Sc2S3 (scandium(III) sulfide) [R-3]; r2SCAN+rVV10; computed minimum direct band gap 2.19 eV [experiment: Sc2S3 (Fddd): band gap = 2.8 eV]
Na2ZrO6H6 [R3]; HSE06; computed minimum direct band gap 6.87 eV; computed band gap with SOC 6.80 eV
Sn2Li2S3 [C2/m]; r2SCAN; computed minimum direct band gap 1.72 eV
MoErO4Br [P-1]; HSE06 (remark: 4f levels left out); computed minimum direct band gap 3.45 eV; computed band gap with SOC 3.13 eV
VSe2 [P-6m2]; r2SCAN+rVV10; computed minimum direct band gap 0.55 eV
Ba2La2O5 [Cmce]; HSE06; computed minimum direct band gap 4.67 eV; computed band gap with SOC 4.58 eV; D_calc 6.75 g cm⁻³; decomposition energy (negative if stable) 54 meV/atom
CsNa2BN2 [I4/mmm]; r2SCAN; computed minimum direct band gap 3.06 eV; computed band gap with SOC 3.03 eV
CuZn2GaS4 [I-42m]; r2SCAN; computed minimum direct band gap 1.73 eV
Ra2CoO3 [Immm]; HSE06; computed minimum direct band gap 2.58 eV
GaMg2CuSe4 [I-42m]; HSE06; computed minimum direct band gap 2.22 eV
SrLi4P2 [R-3m]; HSE06; computed minimum direct band gap 2.47 eV; computed band gap with SOC 1.63 eV
HfTeO5 [C2/c]; HSE06; computed minimum direct band gap 4.07 eV
MgZn3Se4 [P-43m]; HSE06; computed minimum direct band gap 2.58 eV; D_calc 4.65 g cm⁻³; decomposition energy (negative if stable) 12 meV/atom
HfLaSbO6 [P312]; HSE06; computed minimum direct band gap 5.23 eV
Cs2TeO3 (cesium tellurite) [P321]; HSE06; computed minimum direct band gap 4.87 eV
Ca3Al2O6 (tricalcium aluminate) [R-3]; HSE06; computed minimum direct band gap 5.23 eV; D_calc 2.99 g cm⁻³; decomposition energy (negative if stable) 42 meV/atom [experiment: Ca3Al2O6 (cubic, Pa-3): density = 3.038 g/cm³ (298 K)]